VMoS$_2$Se$_2$ (C2/m) was studied in r2SCAN+rVV10, where its average Mo-site bond length (6 nearest neighbors) equals 2.452 Å.